formula  symmetry  case  method  remark  result
LaRu4Sb12  Im-3  r2SCAN structure  r2SCAN + spin-orbit coupling + Boltzmann transport with a constant mean free path  not checked against measurements  three-axis average of the transverse orbital MR at a field-mean free path product of 100 T nm 2.1 %; three-axis average of the transverse orbital MR at a field-mean free path product of 1000 T nm 66 %; three-axis-averaged longitudinal orbital magnetoresistance at Bλ = 100 T·nm 1.4 %; three-axis-averaged longitudinal orbital magnetoresistance at Bλ = 1000 T·nm 27 %
4H-SiC  P63mc  interstitial C, 4H polytype, charge -1, Cs symmetry, local vibrational mode: the 4th highest of 4, in a phonon gap  DFT (r2SCAN)  -  fraction of the mode's kinetic energy localized on the defect's C atom 0.25; squared amplitude of the normalized mass-weighted eigenvector on a Si atom 1.78 Å from the defect C 0.12; squared amplitude of the normalized mass-weighted eigenvector on a Si atom 1.77 Å from the defect C 0.10; fractional contribution of a nearby silicon atom to the kinetic energy of the mode (greater of 2 such contributions) 0.09; fractional contribution to the mode kinetic energy from one C neighbor 1.43 Å from the defect's C 0.09; normalised kinetic energy distribution (KED) weight of the Si atom contributing less to the mode out of 2 nearby 0.07
the reaction Si3H8* → SiH3SiH2SiH2* + H* on Ni/Si-terminated NiSi(111)  -  -  rev-vdW-DF2  not checked against measurements  reaction energy for separately adsorbed reactants and products -1.22 eV
anatase TiO2  -  point defect Zr_Ti, using elemental reference phases for the atomic chemical potentials  r2SCAN with HSE06 band edges  not checked against measurements  defect formation enthalpy with the Fermi energy at midgap -0.72 eV; favored charge state for the Fermi level at the gap center 0.00 e
aqueous conversion of [Hf(C3H2O4)2(H2O)3] (distorted pentagonal bipyramidal, singlet, ligand bound by 4 carboxyl O) to [Hf(C3H2O4)(C3H3O4)(OH)(H2O)2] (pentagonal bipyramidal, singlet, ligand bound by 4 carboxyl O, protonated at carboxyl O)  -  balanced by liquid water; ligand, in any protonation state: malonate  ωB97M-V/SMD//B3LYP-D4 with no outer waters  not checked against measurements  ΔG°(25 °C) 4.1 kJ mol⁻¹
TiSi2  Cmcm  Ti excess of 0.2 at.%  PBEsol + dilute-defect thermodynamics  the same calculation in r2SCAN missed its lab check on diffusion in compounds  Q_eff (E_f + Em) for diffusion via Si vacancies, ∥ a, 300 °C 0.97 eV; total effective diffusion barrier (formation + migration) for Si_i along [100] at 300 °C 5.98 eV
RuOF(a) → RuO(a) + F(a) on the Ru(0001) surface with a preadsorbed zinc density of 13.8 atoms/nm²  -  1.02 nm² of surface per periodic cell  rev-vdW-DF2  this method missed its lab check on clean surfaces' barriers; the surface itself rearranges  Ea of the reverse step, with the products adsorbed apart as the reference 0.71 eV
amorphous In-Ga-Zn oxide (In:Ga:Zn = 1:2:1)  -  In atom (with a share of the trapped electrons; neighbours O at 2.14, 2.15, 2.21 and 2.41 Å; nearest metal Ga at 2.67 Å; 1.85 Å from the defect) at an O vacancy holding one H (charge -1; as H on metal; the missing O was bonded to 2 In and 1 Ga; nearest metals Ga at 1.6 Å, In at 1.9 Å, In at 2.3 Å, In at 3.2 Å and Zn at 3.3 Å)  HSE06 ΔSCF on r2SCAN geometries  not checked against measurements; a learned potential made the glass; metals trap two of the electrons, and in HSE06 such forms are almost never as stable as charge +1; without the cell's charged background, about 0.2 eV higher per unit of positive charge  XPS chemical shift ΔEb of the In 3d level relative to its mean in the defect-free film -0.30 eV
the gas-phase dissociative electron attachment e⁻ + SeF5 → SeF4 + F⁻  -  -  ωB97M-V//ωB97X-D3(BJ)  not checked against measurements  thermodynamic threshold (T = 0 K) -2.12 eV
clean Si(001)-2×1 with rebonded SB steps  -  reaction Ge2H6(g) → Ge2H5* + H* (dissociative adsorption) at two neighbouring rebonded atoms at a step's foot (bare Si and bare Si), 4.73 nm² cell  rev-vdW-DF2//r2SCAN+rVV10  not checked against measurements; a structure isn't fully relaxed; its electronic state is in doubt; the steps were kept buckled, though a level form with spins is lower in some methods  product energy referenced to the separated reactants -2.47 eV
Si at the Σ13 (320)[001] symmetric tilt grain boundary in fcc Cu  -  area per solute atom of 0.69 nm²  DFT (r2SCAN)  only its sign was checked against measurements  Δ(2γ_int) per solute atom in the Rice-Wang model, solute in the as-cleaved position (negative = embrittling) -0.03 eV; change in work of separation per unit area (solute left in its as-cleaved position) -0.01 J/m^2
anatase polymorph of TiO2 with 1 O-site vacancy and substitution of 1 Ti by Sr per 12 formula units  -  most stable configuration found, fully relaxed cell, P1 symmetry, ideal anatase axes with a ≤ b  r2SCAN+rVV10  not checked against measurements; the anatase cell is partly reconstructed  lattice parameter a 3.499 Å; b-axis length 3.708 Å; c-axis length 10.808 Å; cell volume per formula unit 35.01 Å³; largest departure of a unit-cell angle from 90° 3.1 degrees
InGaZnO4 (amorphous, low density, 5.24 g/cm³)  -  Ga atom (neighbours O at 1.82, 1.85 and 1.89 Å; nearest metal Zn at 2.71 Å; 1.74 Å from the defect) with the most spin in its sphere at an O vacancy (charge +1; the missing O was bonded to 1 In, 1 Ga and 1 Zn; nearest metals Ga at 1.7 Å, In at 2.2 Å, Zn at 3.0 Å, Zn at 3.4 Å and Zn at 3.8 Å)  LAK on r2SCAN geometries  not checked against measurements; a learned potential made the glass; the isotropic part lacks core polarization; this form is never the stable one in HSE06  ⁶⁹Ga Fermi-contact hyperfine constant 1774 MHz; ⁶⁹Ga principal HFCC (smallest in magnitude) 1699 MHz; principal ⁶⁹Ga hyperfine coupling constant of intermediate magnitude 1702 MHz; largest-magnitude principal value of the ⁶⁹Ga hyperfine tensor 1921 MHz
pristine TiN(100)  -  reaction [C6H4N3]* + MoO2Cl2 → Cl* + [C6H4N3]MoO2Cl* at a full inhibitor layer of benzotriazole (bound by benzotriazole → C6H4N3* + ½ H2; 5.0 per nm²), less one molecule per cell,, cell footprint 1.78 nm²  optB88-vdW//r2SCAN+rVV10  not checked against measurements; an unconfirmed saddle; its electronic state is in doubt  ΔE‡ (from the adsorbed state) 1.66 eV
a shorted capacitor of polar (Pca21) Hf0.5Zr0.5O2 (001) between W(110) electrodes  -  8 cation planes thick, ordered alloy, bcc W strained to fit the film, abrupt single-domain model, polarization counted from cubic fluorite, with Nb in place of all the outermost cations and 1/2 O added for each outermost cation at its top interface, polarized away from the top interface, planes counted from the interface that the polarization points away from  r2SCAN+rVV10  not checked against measurements  mean net Bader charge on the cations of cation layer 7 2.66 e; mean net Bader charge on the cations of cation layer 8 2.28 e
the reaction Co(CH2CHCH2)* → Co(CH2CHCH)* + H* on Co/Si-terminated CoSi(100) precovered with 15.4 Si per nm²  -  1.17 nm² cell  rev-vdW-DF2  the surface itself rearranges; the barrier may be too low, as DFT didn't follow the whole path  transition-state C–H bond length for the bond being broken 1.54 Å; absolute value of the transition-state imaginary frequency, frozen slab 880 1/cm; total net Bader charge of the adsorbed species in the TS geometry -0.97 e; zero-point energy contribution to the forward activation barrier -0.13 eV